Simulation summary

rhombohedral BrCl2Na (space group R-3m) by WC -> directionally averaged hole effective mass (harmonic mean) 1.552 m₀
monoclinic Cd6S4SeTe (space group Cm) by DFT-r2SCAN -> directionally averaged hole effective mass (harmonic mean) 0.371 m₀, maximum phonon frequency at Γ (simulation cell) 283.4 cm^-1, mixing energy relative to Cd3S2Se and Cd3S2Te in the Cmc21 structure 2.601 meV per atom
monoclinic Cd2K2OSe2 (space group C2/m) by DFT (LDA) -> directionally averaged hole effective mass (harmonic mean) 0.473 m₀
Ag2HgSiTe4 (space group Pmn21) by TASK -> directionally averaged hole effective mass (harmonic mean) 0.254 m₀
orthorhombic MgSb2Sr2 (space group Cmc2_1) by AM05 -> directionally averaged hole effective mass (harmonic mean) 0.607 m₀, Voigt–Reuss–Hill shear modulus 19.58 GPa, Hill Young's modulus E_H 49.03 GPa, Poisson's ratio (Hill) 0.252, longitudinal sound speed in the polycrystalline material 3.675 km s⁻¹
BaAu2HfSe3S (space group P1) by BEEF-vdW -> directionally averaged hole effective mass (harmonic mean) 0.825 m₀
Na6Ga2As3P (space group Cm) by DFT (LDA) (remark: doubtful: it relaxed to a cell whose proportions differ from the given one's by over 8%) -> directionally averaged hole effective mass (harmonic mean) 0.244 m₀
monoclinic Mg2O2S2Zr (space group Cm) by DFT-r2SCAN -> directionally averaged hole effective mass (harmonic mean) 0.711 m₀, maximum phonon frequency at Γ (simulation cell) 592.8 cm^-1, mixing energy relative to Mg2ZrO4 and Mg2ZrS4 in the C2/m structure 86.91 meV per atom
Rb4HClBr2 (space group P2/m) by r2SCAN+D4 (remark: doubtful) -> directionally averaged hole effective mass (harmonic mean) 4.898 m₀
TaIrSi (space group F-43m) by DFT-r2SCAN -> directionally averaged hole effective mass (harmonic mean) 0.675 m₀
tetragonal CIn2S (space group P-4m2) by DFT-r2SCAN -> directionally averaged hole effective mass (harmonic mean) 0.204 m₀
trigonal Ba2O9SrZr3 (space group P3m1) by DFT-r2SCAN -> directionally averaged hole effective mass (harmonic mean) 1.242 m₀